DFT results

crystal & system & functional & remark & result \\
\hline
ring cleavage of surface-bound cyclo[C(CH)CH(O)CHCCCH] to give the open-chain species CHCCHCCCHCHO* on Ru(10-11) & - & optB88-vdW//rev-vdW-DF2 & the same calculation in rev-vdW-DF2 missed its lab check & ETS − EIS, with the adsorbed reactant as initial state 1.03 eV \\
SiClI3* ⟶ SiI3* + Cl* at the Si-terminated (011) facet of RhSi (MnP structure type, lattice constants b < a < c) & - & rev-vdW-DF2 & this method missed its lab check; the path may rise further; only an estimate, as no saddle converged; a reactant or product has no intact minimum & ETS − EIS, with the adsorbed reactant as initial state 0.07 eV; energy of the activated complex relative to the reactant in the gas phase -0.88 eV \\
dissociation step *IrO(CH2CHCH2) → *IrO + *CH2CHCH2 on the (211) facet of Ir & - & r2SCAN+rVV10//rev-vdW-DF2 & the same calculation in rev-vdW-DF2 missed its lab check & ETS − EIS, with the adsorbed reactant as initial state 0.30 eV \\
elementary step CH3OH* → CH2OH* + H* on CH2CHCH2-covered Rh(111) with 3.0 preadsorbed CH2CHCH2 per nm² & supercell area of 1.01 nm² & r2SCAN+rVV10//rev-vdW-DF2 & the same calculation in rev-vdW-DF2 missed its lab check on clean surfaces' barriers; the slab's lower magnetic state isn't used & ETS − EIS, with the adsorbed reactant as initial state 0.62 eV; reverse barrier height, Eb,rev, from products at infinite separation on the surface 0.87 eV \\
reaction NiCp(NO)* → Ni(cyclo[CCHCHCHCH])(NO)* + H* on Ni/Si-terminated NiSi(111) & - & RPBE//rev-vdW-DF2 & - & ETS − EIS, with the adsorbed reactant as initial state 1.93 eV; energy of the activated complex relative to the reactant in the gas phase 0.60 eV \\
the reaction cyclo[C(CH3)CH2CHCHCHCH]* → PhMe* + H* on Mo(110) & - & rev-vdW-DF2 & this method missed its lab check & ETS − EIS, with the adsorbed reactant as initial state 0.08 eV \\
SiClI2(a) → SiI2(a) + Cl(a) on the Si-terminated (110) face of Mo3Si & - & r2SCAN+rVV10//rev-vdW-DF2 & the same calculation in rev-vdW-DF2 missed its lab check & ETS − EIS, with the adsorbed reactant as initial state 0.70 eV \\
reaction C6H6* → CHCHCHCHCHCH* on Co(0001) & - & r2SCAN+rVV10//rev-vdW-DF2 & the same calculation in rev-vdW-DF2 missed its lab check & ETS − EIS, with the adsorbed reactant as initial state 1.00 eV; energy of the activated complex relative to the reactant in the gas phase -0.61 eV \\
cyclo[C(CH)CHCHCHCH]* → CHCHCHCHCCH* on Si-terminated PtSi(011) (b < a < c) & - & rev-vdW-DF2 & this method missed its lab check & ETS − EIS, with the adsorbed reactant as initial state 1.75 eV \\
reaction dmap* → CH3N(CH3)CH2C(CH3)O* + H* on Ni(111) & dmap: 1-dimethylamino-2-propoxide & r2SCAN+rVV10//rev-vdW-DF2 & the same calculation in rev-vdW-DF2 missed its lab check & ETS − EIS, with the adsorbed reactant as initial state 1.00 eV \\
reaction Cu(dmap)2* → Cu(CH3N(CH3)CH2CH(CH2)O)(dmap)* + H* on Al-terminated θ-CuAl2(001) precovered with 1.1 dmap per nm² & 1.83 nm² cell, dmap: 1-dimethylamino-2-propoxide & RPBE//rev-vdW-DF2 & the surface itself rearranges & ETS − EIS, with the adsorbed reactant as initial state 1.90 eV; energy of the activated complex relative to the reactant in the gas phase 0.17 eV \\
surface dissociation step Al(CH3)2Cl2* + * → Al(CH3)2Cl* + Cl* on Al/Ni-terminated NiAl(110) & - & optB88-vdW//rev-vdW-DF2 & the same calculation in rev-vdW-DF2 missed its lab check & ETS − EIS, with the adsorbed reactant as initial state 0.35 eV \\